Simulation summary

1. amorphous SiO2 with 4.1 Si-CH3 per nm², intact adsorbed hexafluoroacetylacetone (enol), coverage 0.69 per nm²: r2SCAN on r2SCAN+rVV10 geometries (remark: one small patch, and a learned potential made the glass; at best metastable, as a reacted form is lower) adsorption-induced vacuum level shift ΔE_vac (relative to the surface without adsorbate) 0.07 eV
2. amorphous Al2O3 with 7.2 OH per nm², intact adsorbed SiMe3(OMe), coverage 0.90 per nm²: r2SCAN on r2SCAN+rVV10 geometries (remark: one small patch, and a learned potential made the glass; the surface is metastable, as it has a lower form) adsorption-induced vacuum level shift ΔE_vac (relative to the surface without adsorbate) -0.77 eV
3. clean Si(100)-p(2×2) with buckled dimers, reacted InCl3 (split into In (on Si) and 3 × Cl (on Si)), coverage 0.85 × 10¹⁴ cm⁻²: r2SCAN on r2SCAN+rVV10 geometries (remark: other products may be lower) adsorption-induced vacuum level shift ΔE_vac (relative to the surface without adsorbate) -0.10 eV
4. amorphous HfO2 surface with OH at an areal density of 6.7 nm⁻², intact adsorbed 1,2,4-triazole, coverage 0.84 × 10¹⁴ cm⁻²: r2SCAN on r2SCAN+rVV10 geometries (remark: one small patch, and a learned potential made the glass) adsorption-induced vacuum level shift ΔE_vac (relative to the surface without adsorbate) -0.13 eV
5. (0001) surface of β-Si3N4 with NH2 and NH coverages of 6.0 and 6.0 nm⁻², adsorbed product of the step N-H* + SiMe2(NMe2)2 → N-SiMe2(NMe2)* + HNMe2, coverage 0.67 × 10¹⁴ cm⁻²: r2SCAN on r2SCAN+rVV10 geometries (remark: the product may have lower forms) adsorption-induced vacuum level shift ΔE_vac (relative to the surface without adsorbate) 0.09 eV